Relaxed structures from a DFT study of a Si vacancy near the interface of nitrided SiO2 on the polar faces of 4H-SiC

They can include metastable forms and reference structures, such as a clean host or a free molecule. Learned potentials proposed many of the starting structures, and made any amorphous part.

A periodic cell (C83H3N13O62Si121, charge -2), relaxed in r2SCAN:
282
Lattice="11.0972 0 0 -0.4268 11.089 0 -0.4669 -0.38 26.8402" pbc="T T T"
C 7.933 0.645 0.58
C 2.03 2.013 0.747
C 1.268 4.971 0.728
Si -0.109 6.326 0.725
C 3.248 7.304 0.745
C 10.096 2.912 0.791
C 6.269 6.447 0.782
O 0.559 7.865 0.812
N 8.078 8.674 0.782
N 4.991 1.374 0.946
N 9.193 5.829 0.925
N 5.335 9.569 0.887
N 7.078 3.59 0.976
N 4.178 4.258 0.979
N 2.466 10.238 0.969
Si 7.081 9.909 1.236
N 10.553 10.995 1.179
Si 7.992 7.105 1.337
Si 5.006 7.847 1.275
Si 9.627 1.145 1.375
Si 6.664 1.895 1.359
Si 3.746 2.58 1.379
Si 0.753 3.315 1.401
Si 8.766 4.178 1.4
Si 5.819 4.753 1.439
Si 2.929 5.508 1.406
Si 1.922 8.575 1.422
Si 4.13 10.747 1.382
Si 1.636 0.271 1.472
C -0.295 9.92 1.974
C -0.096 6.338 3.195
C 5.001 7.788 3.208
C 10.125 9.402 3.171
C 7.102 10.049 3.203
C 1.635 0.459 3.345
C 9.66 1.179 3.259
C 6.709 1.879 3.261
C 3.726 2.621 3.283
C 0.74 3.368 3.275
C 8.832 4.125 3.28
C 5.862 4.849 3.312
C 2.878 5.579 3.283
C 8.002 7.09 3.252
C 2.024 8.523 3.291
C 4.141 10.762 3.284
Si 10.558 4.66 3.835
Si 9.751 7.569 3.76
Si 6.719 8.314 3.837
Si 8.779 10.535 3.845
Si 6.275 0.16 3.883
Si 3.322 0.916 3.937
Si 0.305 1.654 3.898
Si 8.4 2.408 3.894
Si 5.435 3.121 3.903
Si 2.449 3.857 3.898
Si 7.576 5.375 3.893
Si 4.58 6.083 3.889
Si 1.558 6.801 3.861
Si 3.73 9.024 3.881
Si 0.787 9.791 3.878
C 9.706 7.594 5.724
C 6.281 0.169 5.8
C 3.31 0.909 5.829
C 0.299 1.645 5.794
C 8.411 2.391 5.795
C 5.438 3.125 5.802
C 2.449 3.861 5.798
C 10.552 4.61 5.768
C 7.566 5.359 5.794
C 4.582 6.089 5.793
C 1.597 6.818 5.789
C 6.701 8.309 5.769
C 3.727 9.035 5.797
C 0.741 9.777 5.793
C 8.836 10.515 5.762
Si 1.589 0.407 6.4
Si 9.688 1.145 6.387
Si 6.711 1.891 6.415
Si 3.734 2.638 6.415
Si 0.73 3.38 6.388
Si 8.845 4.126 6.383
Si 5.863 4.859 6.406
Si 2.875 5.595 6.398
Si -0.125 6.347 6.359
Si 8.002 7.091 6.373
Si 5.006 7.809 6.409
Si 2.016 8.536 6.408
Si 10.126 9.29 6.383
Si 7.132 10.023 6.398
Si 4.154 10.757 6.424
C 1.588 0.398 8.291
C 9.691 1.134 8.279
C 6.71 1.891 8.317
C 3.737 2.637 8.304
C 0.737 3.371 8.289
C 8.834 4.121 8.276
C 5.855 4.852 8.312
C 2.882 5.591 8.295
C -0.132 6.342 8.269
C 7.994 7.075 8.297
C 5 7.803 8.316
C 2.012 8.539 8.325
C 10.123 9.289 8.301
C 7.131 10.02 8.308
C 4.146 10.754 8.33
Si -0.115 -0.079 8.925
Si 7.989 0.655 8.93
Si 5.001 1.396 8.941
Si 2.036 2.113 8.884
Si 10.096 2.869 8.859
Si 7.138 3.623 8.927
Si 4.15 4.36 8.943
Si 1.163 5.129 8.876
Si 9.275 5.837 8.915
Si 6.285 6.575 8.931
Si 3.293 7.306 8.949
Si 0.295 8.049 8.935
Si 8.419 8.798 8.928
Si 5.426 9.519 8.946
Si 2.432 10.262 8.951
C 10.088 2.861 10.719
C -0.109 -0.073 10.845
C 7.99 0.657 10.838
C 4.995 1.391 10.845
C 2.046 2.095 10.755
C 7.141 3.622 10.835
C 1.167 5.133 10.752
C 9.275 5.826 10.835
C 6.281 6.569 10.843
C 8.418 8.802 10.836
C 4.15 4.355 10.865
C 3.283 7.295 10.87
C 0.282 8.042 10.862
C 5.417 9.506 10.857
C 2.425 10.253 10.875
Si 0.734 3.361 11.151
Si 9.71 1.168 11.435
Si 6.703 1.897 11.443
Si 8.868 4.089 11.435
Si 7.994 7.07 11.435
Si 1.59 0.418 11.498
Si 3.706 2.625 11.463
Si 5.868 4.846 11.479
Si 2.847 5.566 11.489
Si -0.118 6.302 11.483
Si 4.99 7.773 11.495
Si 1.986 8.518 11.489
Si 10.12 9.303 11.474
Si 7.123 10.021 11.454
Si 4.142 10.748 11.464
C 0.735 3.35 12.881
C 9.726 1.191 13.344
C 6.686 1.902 13.32
C 8 7.076 13.309
C 7.113 10.027 13.349
C 3.688 2.63 13.381
C 8.902 4.069 13.366
C 5.905 4.849 13.407
C 2.826 5.523 13.441
C 4.969 7.739 13.431
C 1.968 8.504 13.385
C 10.113 9.33 13.396
C 4.136 10.729 13.363
C 1.591 0.436 13.503
C -0.127 6.273 13.452
Si 6.256 0.176 13.949
Si 0.359 1.859 13.903
Si 8.407 2.376 13.937
Si 2.213 3.756 13.896
Si -0.374 4.403 13.905
Si 7.664 5.349 13.93
Si 3.684 9.001 13.942
Si 3.332 0.905 14.012
Si 5.423 3.142 13.997
Si 9.677 7.599 13.963
Si 6.701 8.282 13.978
Si 8.806 10.573 13.951
Si 4.552 5.977 14.07
Si 1.567 6.75 14.096
Si 0.717 9.763 14.079
C 0.735 3.32 15.203
O 7.955 5.466 15.549
H 6.719 8.277 15.46
O 3.631 0.977 15.642
O 8.384 2.203 15.582
O 3.486 8.958 15.571
O 8.555 10.754 15.591
N 6.298 0.416 15.698
O 4.548 5.679 15.718
N 9.505 7.785 15.681
N 5.371 3.105 15.764
N 0.734 9.444 15.834
N 1.632 6.811 15.885
Si 7.918 0.762 16.206
Si 5.052 1.466 16.302
H 0.719 3.294 16.292
Si 2.131 8.455 16.311
Si 8.992 6.329 16.444
Si 5.008 4.488 16.749
O 10.364 5.457 16.719
Si -0.624 8.786 16.708
Si 0.613 6.271 17.207
O 6.136 5.145 17.722
O 0.026 7.701 17.743
O 7.902 0.858 17.787
O 8.231 6.761 17.773
O 2.58 8.447 17.842
O 9.739 9.695 17.829
O 4.9 1.504 17.92
O 3.92 3.917 17.859
Si 6.886 6.319 18.541
O 1.15 5.662 18.636
O 5.954 7.641 18.677
O 0.306 0.621 18.829
Si 4.003 2.572 18.783
O 2.521 1.971 19.018
Si 10.011 10.459 19.224
Si 7.617 0.369 19.296
O 6.043 10.301 19.335
Si 2.471 8.837 19.394
O 2.098 10.41 19.443
Si 1.723 0.719 19.618
Si 5.549 8.793 19.747
O 9.014 -0.23 19.799
O 7.436 5.768 19.948
O 3.959 8.737 20.003
O 10.117 6.187 20.116
Si 0.661 6.359 20.072
O 1.433 7.814 20.116
O 7.4 1.717 20.153
O 4.649 2.775 20.238
O -0.389 9.772 20.551
Si 8.797 5.483 20.792
O 8.919 3.851 20.901
O 6.254 8.359 21.122
O 1.364 0.834 21.205
Si 7.914 2.663 21.385
O 1.123 5.649 21.448
Si 5.134 2.556 21.77
Si 0.169 10.62 21.85
O 6.543 3.343 21.94
O 7.555 10.354 22.134
O 5.474 1.013 22.15
O 8.579 6.104 22.248
O 8.626 1.752 22.518
Si 6.59 9.116 22.5
O 10.472 -0.044 22.786
O 3.968 3.02 22.762
O 1.22 9.836 22.794
Si 8.914 0.232 23.027
Si 1.255 5.729 23.071
O 5.249 9.707 23.171
Si 5.247 0.137 23.502
O 1.829 4.293 23.508
O 2.335 6.863 23.464
O 7.326 8.101 23.464
Si 7.762 6.555 23.563
O 6.424 5.643 23.7
O 3.671 0.182 23.75
O -0.077 6.046 23.895
Si 3.162 3.583 24.043
Si 2.027 10.298 24.139
O 8.543 -0.158 24.566
O 4.578 7.236 24.686
O 6.071 0.681 24.795
O 4.184 4.61 24.754
Si 5.294 5.787 24.844
O 8.691 6.512 24.848
Si 2.989 7.471 24.81
O 2.631 9.026 24.883
O 1.527 0.042 25.145
O 2.6 2.459 25.06
O 9.74 4.158 25.115
Si 10.075 5.76 25.241
O -0.101 1.952 25.255
O 8.188 2.154 25.354
Si 7.528 0.678 25.556
Si 1.409 1.555 25.728
Si 9.65 2.717 25.788
O 2.463 6.728 26.148
O 6.087 5.782 26.227
H 1.021 4.424 26.503

A periodic cell (C83H3N13O62Si121, charge -2), relaxed in r2SCAN:
282
Lattice="11.0972 0 0 -0.4268 11.089 0 -0.4669 -0.38 26.8402" pbc="T T T"
C 7.997 0.685 0.565
C 2.014 2.065 0.733
C 3.193 7.367 0.704
C 10.101 3.007 0.814
C 6.236 6.488 0.784
N 8.139 8.678 0.809
N 5.052 1.443 0.949
C 1.183 5.1 0.883
N 5.396 9.606 0.891
N 7.086 3.629 0.99
N 4.155 4.302 0.983
N 9.137 5.844 1.011
N 2.623 10.419 0.96
N 0.43 9.398 1.133
Si 10.811 6.486 1.244
Si 7.142 9.947 1.228
Si 9.841 1.155 1.296
Si 5.002 7.901 1.284
Si 1.484 0.218 1.368
Si 6.725 1.924 1.359
Si 3.741 2.6 1.362
Si 0.751 3.373 1.418
Si 8.764 4.184 1.437
Si 5.803 4.774 1.441
Si 2.891 5.551 1.424
Si 7.962 7.115 1.38
Si 2.09 8.814 1.371
Si 4.229 10.841 1.391
C 10.636 8.666 1.791
C 9.71 1.126 3.23
C 5.012 7.785 3.214
C 10.18 9.149 3.175
C 7.159 10.023 3.199
C 1.578 0.364 3.278
C 6.74 1.863 3.262
C 3.718 2.594 3.271
C 0.752 3.33 3.297
C 8.84 4.088 3.314
C 5.849 4.823 3.317
C 2.884 5.578 3.3
C -0.116 6.296 3.264
C 7.971 7.04 3.298
C 2.068 8.536 3.263
C 4.194 10.76 3.294
Si 8.88 10.458 3.771
Si 6.328 0.146 3.89
Si 3.3 0.87 3.884
Si 0.315 1.602 3.881
Si 8.437 2.349 3.884
Si 5.438 3.085 3.897
Si 2.456 3.837 3.9
Si 10.567 4.585 3.879
Si 7.559 5.324 3.917
Si 4.587 6.073 3.898
Si 1.584 6.806 3.867
Si 9.684 7.478 3.908
Si 6.726 8.297 3.854
Si 3.759 9.027 3.887
Si 0.765 9.736 3.899
C 8.872 10.462 5.728
C 6.305 0.141 5.804
C 3.304 0.872 5.798
C 0.319 1.608 5.788
C 8.431 2.348 5.795
C 5.444 3.089 5.8
C 2.46 3.837 5.8
C 10.564 4.572 5.794
C 7.564 5.316 5.815
C 4.591 6.066 5.801
C 1.597 6.797 5.791
C 9.695 7.525 5.808
C 6.709 8.279 5.785
C 3.738 9.01 5.802
C 0.742 9.731 5.796
Si 1.596 0.371 6.396
Si 9.709 1.098 6.373
Si 6.728 1.861 6.414
Si 3.738 2.6 6.403
Si 0.746 3.339 6.394
Si 8.851 4.082 6.393
Si 5.862 4.821 6.414
Si 2.884 5.568 6.399
Si -0.114 6.3 6.396
Si 7.987 7.043 6.413
Si 5.014 7.784 6.418
Si 2.028 8.509 6.415
Si 10.131 9.246 6.402
Si 7.158 9.993 6.389
Si 4.165 10.735 6.411
C 1.598 0.362 8.29
C 9.703 1.097 8.274
C 6.72 1.862 8.318
C 3.744 2.602 8.297
C 0.749 3.336 8.294
C 8.843 4.087 8.284
C 5.858 4.819 8.319
C 2.888 5.562 8.298
C -0.118 6.305 8.292
C 7.993 7.04 8.322
C 5.007 7.774 8.324
C 2.021 8.508 8.33
C 10.132 9.254 8.313
C 7.147 9.991 8.305
C 4.155 10.728 8.323
Si -0.105 -0.111 8.928
Si 8.001 0.626 8.928
Si 5.011 1.367 8.938
Si 2.045 2.078 8.884
Si 10.106 2.833 8.859
Si 7.145 3.592 8.931
Si 4.154 4.326 8.942
Si 1.175 5.093 8.886
Si 9.282 5.802 8.927
Si 6.285 6.543 8.944
Si 0.306 8.018 8.946
Si 8.426 8.767 8.937
Si 5.437 9.494 8.941
Si 3.301 7.277 8.954
Si 2.444 10.233 8.951
C 10.097 2.831 10.721
C -0.099 -0.101 10.847
C 7.999 0.63 10.839
C 5.003 1.364 10.844
C 2.054 2.066 10.756
C 7.149 3.595 10.838
C 1.176 5.103 10.759
C 9.283 5.798 10.842
C 8.425 8.775 10.843
C 4.156 4.326 10.865
C 6.285 6.541 10.851
C 3.29 7.268 10.874
C 0.291 8.015 10.869
C 5.426 9.482 10.855
C 2.435 10.225 10.876
Si 0.742 3.331 11.154
Si 9.719 1.14 11.437
Si 6.711 1.87 11.443
Si 8.876 4.061 11.437
Si 8.001 7.044 11.44
Si 1.6 0.391 11.5
Si 3.714 2.597 11.463
Si 5.874 4.819 11.48
Si 2.854 5.538 11.492
Si -0.11 6.274 11.489
Si 4.997 7.749 11.496
Si 1.995 8.492 11.492
Si 10.129 9.277 11.478
Si 7.131 9.996 11.457
Si 4.151 10.723 11.465
C 0.742 3.325 12.884
C 9.734 1.168 13.345
C 6.693 1.88 13.319
C 8.006 7.054 13.312
C 3.696 2.607 13.382
C 8.909 4.046 13.367
C 5.911 4.827 13.405
C 2.832 5.5 13.441
C 4.976 7.719 13.429
C 1.975 8.481 13.387
C 10.12 9.309 13.398
C 7.119 10.005 13.352
C 4.144 10.707 13.364
C 1.599 0.413 13.505
C -0.121 6.249 13.455
Si 0.366 1.835 13.907
Si 8.415 2.355 13.933
Si 2.221 3.732 13.898
Si -0.367 4.379 13.907
Si 7.67 5.327 13.932
Si 3.691 8.979 13.942
Si 6.263 0.155 13.952
Si 3.341 0.883 14.014
Si 5.43 3.122 13.995
Si 9.684 7.579 13.965
Si 6.707 8.26 13.979
Si 8.812 10.551 13.953
Si 4.559 5.959 14.063
Si 1.573 6.727 14.096
Si 0.725 9.741 14.079
C 0.742 3.298 15.206
H 6.722 8.253 15.462
O 3.642 0.962 15.644
O 8.394 2.19 15.577
O 7.957 5.448 15.552
O 3.492 8.936 15.571
O 8.56 10.738 15.594
N 6.306 0.404 15.701
O 4.552 5.674 15.709
N 9.51 7.773 15.681
N 5.38 3.096 15.762
N 0.741 9.427 15.834
N 1.632 6.79 15.884
Si 7.927 0.752 16.203
Si 5.061 1.458 16.302
H 0.726 3.274 16.296
Si 2.136 8.433 16.307
Si 8.986 6.321 16.445
Si 5.01 4.486 16.739
O 10.355 5.446 16.729
Si -0.62 8.776 16.709
Si 0.609 6.258 17.205
O 6.123 5.16 17.72
O 0.027 7.689 17.742
O 7.915 0.87 17.783
O 3.913 3.921 17.839
O 8.212 6.776 17.76
O 2.588 8.417 17.838
O 9.752 9.689 17.833
O 4.904 1.509 17.92
Si 6.863 6.346 18.529
O 1.145 5.659 18.639
O 5.932 7.667 18.673
O 0.268 0.648 18.826
Si 3.989 2.578 18.763
O 2.503 1.977 18.961
Si 9.998 10.467 19.226
Si 7.606 0.38 19.286
O 6.013 10.333 19.308
Si 2.454 8.848 19.376
O 2.063 10.418 19.378
Si 1.706 0.735 19.578
Si 5.525 8.828 19.736
O 8.987 -0.254 19.791
O 7.412 5.808 19.939
O 3.937 8.771 20.002
O 7.391 1.728 20.142
O 10.103 6.214 20.106
Si 0.647 6.378 20.059
O 1.415 7.834 20.106
O 4.608 2.789 20.227
O -0.387 9.806 20.558
Si 8.777 5.512 20.768
O 8.896 3.881 20.864
O 6.238 8.428 21.115
O 1.393 0.863 21.172
Si 7.889 2.698 21.36
O 1.112 5.673 21.437
Si 5.098 2.605 21.762
Si 0.183 10.672 21.842
O 6.516 3.385 21.901
O 7.558 10.416 22.144
O 5.431 1.069 22.165
O 8.549 6.123 22.229
O 8.612 1.816 22.506
Si 6.58 9.185 22.493
O 3.936 3.107 22.741
O 10.482 0.041 22.754
O 1.232 9.905 22.8
Si 8.925 0.305 23.021
Si 1.244 5.79 23.053
O 5.253 9.776 23.187
O 2.33 6.917 23.441
O 7.308 8.143 23.434
Si 5.256 0.205 23.534
O 1.789 4.36 23.536
Si 7.708 6.592 23.519
O 6.377 5.683 23.677
O 3.687 0.223 23.83
O -0.105 6.157 23.839
Si 3.136 3.644 24.041
Si 2.013 10.358 24.167
O 8.585 -0.066 24.564
O 4.572 7.301 24.66
O 6.12 0.776 24.784
O 4.158 4.669 24.753
Si 5.267 5.843 24.841
O 8.62 6.536 24.813
Si 2.981 7.522 24.79
O 2.574 9.059 24.908
O 2.599 2.504 25.043
O 1.486 0.109 25.14
O -0.101 2.071 25.233
Si 10.054 5.927 25.163
O 9.851 4.332 25.288
O 8.232 2.266 25.352
Si 7.579 0.773 25.561
Si 1.391 1.63 25.727
Si 9.681 2.835 25.835
O 2.504 6.732 26.123
O 6.062 5.836 26.227
O -0.486 6.656 26.476
H 0.807 4.68 26.633

A periodic cell (C83H3N13O62Si121, charge -1, net moment 1 μB), relaxed in r2SCAN:
282
Lattice="11.0972 0 0 -0.4268 11.089 0 -0.4669 -0.38 26.8402" pbc="T T T"
C 8.029 0.674 0.574
C 2.034 2.006 0.708
C 3.16 7.35 0.693
C 10.111 2.975 0.814
C 1.258 4.936 0.826
C 6.345 6.553 0.771
N 5.048 1.395 0.93
N 5.504 9.569 0.89
N 7.083 3.593 0.98
N 4.202 4.301 0.965
N 9.168 5.743 1.005
N 2.581 10.337 0.951
N 8.672 8.785 1.069
N 0.215 9.462 1.087
Si -0.196 6.088 1.179
Si 1.432 0.185 1.327
Si 9.864 1.134 1.319
Si 3.758 2.575 1.342
Si 5.003 7.892 1.281
Si 7.247 9.999 1.305
Si 6.71 1.888 1.361
Si 0.78 3.253 1.412
Si 8.746 4.096 1.443
Si 5.846 4.782 1.438
Si 2.928 5.522 1.404
Si 8.109 7.088 1.434
Si 1.905 8.792 1.378
Si 4.211 10.783 1.366
C 10.07 9.177 1.716
C -0.109 6.339 3.128
C 3.712 2.589 3.247
C 4.994 7.78 3.204
C 10.081 9.246 3.23
C 7.147 10.028 3.222
C 1.552 0.365 3.252
C 9.687 1.135 3.254
C 6.724 1.854 3.258
C 0.747 3.321 3.284
C 8.826 4.077 3.31
C 5.852 4.824 3.307
C 2.878 5.569 3.275
C 7.977 7.037 3.3
C 2.008 8.536 3.257
C 4.169 10.742 3.265
Si 10.556 4.581 3.845
Si 1.587 6.811 3.838
Si 6.288 0.143 3.89
Si 3.274 0.86 3.861
Si 0.298 1.595 3.892
Si 8.418 2.345 3.901
Si 5.426 3.081 3.89
Si 2.452 3.829 3.889
Si 7.554 5.316 3.923
Si 4.578 6.067 3.891
Si 9.689 7.522 3.878
Si 6.705 8.293 3.863
Si 3.72 9.02 3.868
Si 0.71 9.745 3.881
Si 8.831 10.504 3.878
C 6.282 0.139 5.797
C 3.287 0.871 5.778
C 0.301 1.612 5.79
C 8.413 2.354 5.8
C 5.431 3.09 5.788
C 2.45 3.836 5.783
C 10.555 4.589 5.757
C 7.553 5.321 5.807
C 4.577 6.065 5.788
C 1.578 6.793 5.76
C 9.695 7.529 5.778
C 6.697 8.281 5.779
C 3.716 9.007 5.782
C 0.717 9.738 5.783
C 8.838 10.481 5.782
Si 1.58 0.373 6.393
Si 9.692 1.114 6.4
Si 6.709 1.862 6.417
Si 3.724 2.597 6.396
Si 0.736 3.344 6.384
Si 8.84 4.089 6.388
Si 5.848 4.822 6.412
Si 2.869 5.567 6.389
Si -0.122 6.307 6.391
Si 7.981 7.046 6.407
Si 4.995 7.784 6.413
Si 2.004 8.512 6.402
Si 10.117 9.253 6.409
Si 7.129 9.998 6.412
Si 4.141 10.733 6.406
C 1.584 0.365 8.282
C 9.691 1.106 8.284
C 6.706 1.864 8.313
C 3.731 2.604 8.286
C 0.734 3.343 8.28
C 8.835 4.093 8.273
C 5.847 4.822 8.309
C 2.875 5.565 8.283
C -0.13 6.309 8.28
C 7.984 7.045 8.31
C 4.993 7.777 8.313
C 2.005 8.509 8.315
C 10.118 9.256 8.311
C 7.126 9.994 8.312
C 4.139 10.729 8.313
Si -0.116 -0.107 8.932
Si 7.986 0.63 8.935
Si 4.995 1.368 8.936
Si 2.032 2.081 8.879
Si 10.096 2.841 8.863
Si 7.134 3.595 8.928
Si 4.142 4.328 8.937
Si 1.164 5.097 8.882
Si 9.272 5.807 8.925
Si 6.273 6.547 8.939
Si 3.287 7.279 8.948
Si 0.294 8.02 8.945
Si 8.412 8.771 8.94
Si 5.419 9.496 8.945
Si 2.429 10.234 8.947
C 2.043 2.07 10.748
C 10.087 2.837 10.719
C -0.11 -0.099 10.844
C 7.987 0.634 10.838
C 4.991 1.367 10.838
C 7.14 3.599 10.831
C 1.166 5.107 10.752
C 9.274 5.802 10.836
C 6.276 6.545 10.842
C 8.414 8.778 10.84
C 4.146 4.329 10.856
C 3.279 7.27 10.865
C 0.281 8.017 10.863
C 5.413 9.484 10.852
C 2.423 10.227 10.869
Si 0.733 3.336 11.154
Si 9.709 1.144 11.437
Si 6.699 1.874 11.442
Si 8.866 4.065 11.437
Si 7.991 7.047 11.44
Si 1.59 0.394 11.5
Si 3.703 2.601 11.461
Si 5.865 4.822 11.478
Si 2.845 5.541 11.491
Si -0.119 6.276 11.489
Si 4.986 7.751 11.495
Si 1.985 8.494 11.491
Si 10.118 9.279 11.479
Si 7.119 9.999 11.458
Si 4.139 10.726 11.464
C 0.735 3.328 12.881
C 9.726 1.17 13.341
C 6.684 1.884 13.316
C 7.998 7.056 13.31
C 7.11 10.008 13.349
C 3.688 2.61 13.377
C 8.901 4.049 13.363
C 5.904 4.831 13.4
C 2.826 5.503 13.439
C 4.968 7.722 13.424
C 1.967 8.483 13.383
C 10.112 9.31 13.396
C 4.136 10.711 13.361
C 1.592 0.415 13.5
C -0.127 6.251 13.453
Si 0.358 1.838 13.904
Si 8.406 2.358 13.931
Si 2.213 3.735 13.897
Si -0.374 4.381 13.907
Si 7.664 5.329 13.933
Si 3.683 8.982 13.94
Si 6.255 0.159 13.951
Si 3.333 0.887 14.013
Si 5.422 3.127 13.995
Si 9.676 7.58 13.966
Si 6.699 8.263 13.978
Si 8.804 10.553 13.952
Si 4.553 5.962 14.065
Si 1.567 6.73 14.098
Si 0.718 9.743 14.079
C 0.734 3.298 15.203
H 6.713 8.256 15.46
O 3.637 0.968 15.642
O 8.387 2.192 15.574
O 7.958 5.447 15.551
O 3.487 8.941 15.567
O 8.553 10.739 15.59
N 6.3 0.408 15.699
O 4.559 5.679 15.711
N 9.507 7.769 15.683
N 5.376 3.102 15.761
N 0.736 9.428 15.831
N 1.632 6.793 15.886
Si 7.921 0.755 16.202
Si 5.057 1.463 16.302
H 0.718 3.273 16.293
Si 2.133 8.438 16.309
Si 8.991 6.314 16.447
Si 5.017 4.492 16.745
O 10.364 5.443 16.728
Si -0.624 8.774 16.709
Si 0.613 6.259 17.212
O 6.131 5.161 17.732
O 0.029 7.692 17.744
O 7.912 0.871 17.782
O 3.923 3.927 17.849
O 8.231 6.756 17.775
O 2.588 8.428 17.839
O 9.744 9.688 17.829
O 4.908 1.512 17.92
Si 6.879 6.342 18.544
O 1.148 5.665 18.651
O 5.958 7.671 18.681
O 0.294 0.637 18.812
Si 4.002 2.583 18.769
O 2.516 1.986 18.976
Si 10.01 10.469 19.216
Si 7.621 0.388 19.29
O 6.034 10.335 19.33
Si 2.472 8.852 19.38
O 2.089 10.423 19.399
Si 1.722 0.736 19.579
Si 5.544 8.828 19.743
O 9.01 -0.229 19.795
O 7.422 5.822 19.969
O 3.955 8.765 20.003
O 7.408 1.737 20.148
O 10.11 6.23 20.11
Si 0.654 6.39 20.067
O 1.436 7.836 20.117
O 4.631 2.787 20.233
O -0.378 9.798 20.548
Si 8.795 5.521 20.781
O 8.917 3.891 20.878
O 6.248 8.42 21.13
O 1.391 0.864 21.172
Si 7.913 2.703 21.363
O 1.089 5.693 21.469
Si 5.127 2.605 21.763
Si 0.196 10.661 21.828
O 6.542 3.387 21.916
O 7.57 10.421 22.144
O 5.464 1.071 22.176
O 8.608 6.121 22.261
O 8.642 1.818 22.511
Si 6.6 9.186 22.495
O 10.502 0.017 22.761
O 3.969 3.108 22.752
O 1.257 9.891 22.777
Si 8.95 0.302 23.012
Si 1.283 5.806 23.072
O 5.278 9.772 23.207
O 2.39 6.924 23.427
O 7.345 8.158 23.447
Si 5.276 0.203 23.536
Si 7.762 6.613 23.536
O 1.829 4.376 23.553
O 6.431 5.702 23.701
O 3.706 0.227 23.824
O -0.021 6.189 23.944
Si 3.174 3.649 24.048
Si 2.033 10.354 24.139
O 8.608 -0.065 24.564
O 4.596 7.303 24.72
O 6.133 0.767 24.803
O 4.207 4.668 24.77
Si 5.307 5.849 24.85
O 8.676 6.591 24.847
Si 3 7.528 24.794
O 2.6 9.067 24.901
O 1.494 0.111 25.098
O 2.624 2.514 25.054
O -0.081 2.088 25.225
Si 10.088 5.938 25.209
O 9.857 4.345 25.331
O 8.239 2.266 25.361
Si 7.597 0.766 25.552
Si 1.411 1.619 25.701
Si 9.694 2.824 25.834
O 2.471 6.735 26.11
O 6.131 5.855 26.227
H 0.883 4.507 26.576
O -0.486 6.596 26.61
